DFT results

Task: estimate the HSE06 result for a complex of La substituting for Hf and Y substituting for Hf in ordered Hf₀.₅Zr₀.₅O₂ (Pc, No. 7) (polar orthorhombic phase, Hf and Zr in alternate (001) planes, charge -1, spin 1/2, about C1 symmetry, nucleus: Zr with 7 O at 2.03 to 2.28 Å, 2.07 Å from the atom with the most spin) (remark: this charge is never the stable one).
Answer: quadrupole coupling eQVzz/h of ⁹¹Zr -16.6 MHz, field-gradient asymmetry η 0.65, net spin on the atom (in its Voronoi cell) -0.015 electrons, net s spin on the atom (in its PAW sphere) -0.003 electrons, net p spin on the atom (in its PAW sphere) -0.001 electrons and net d spin on the atom (in its PAW sphere) -0.011 electrons

Task: estimate the PBEsol on HSE06 geometries result for a Zr monovacancy in tetragonal ZrSiO₄ (I4₁/amd, No. 141) (charge -1, spin 1/2, about C1 symmetry, nucleus: Zr with 8 O at 2.11 to 2.29 Å, 4.22 Å from the atom with the most spin) (remark: this charge is never the stable one; the state is in doubt).
Answer: quadrupole coupling eQVzz/h of ⁹¹Zr -20.7 MHz and net spin on the atom (in its Voronoi cell) 0.000 electrons

Task: estimate the HSE06 result for Sr on Zr's site next to a vacancy of O in monoclinic ZrO2 (P21/c) (charge -1, spin 1/2, on the O site with 3 Zr at a mean 2.09 Å, about C1 symmetry, nucleus: Zr with 6 O at 2.07 to 2.18 Å, with the most spin) (remark: not checked against measurements).
Answer: quadrupole coupling eQVzz/h of ⁹¹Zr -55.6 MHz and field-gradient asymmetry η 0.34

Task: estimate the r2SCAN on HSE06 geometries result for a complex of Mg substituting for Al and Zr substituting for Al in AlN (charge +1, spin 1/2, about Cs symmetry, nucleus: Zr with 5 N at 2.03 to 2.91 Å, part of the defect, 5.03 Å from the atom with the most spin).
Answer: quadrupole coupling eQVzz/h of ⁹¹Zr -14.8 MHz and net spin on the atom (in its Voronoi cell) 0.003 electrons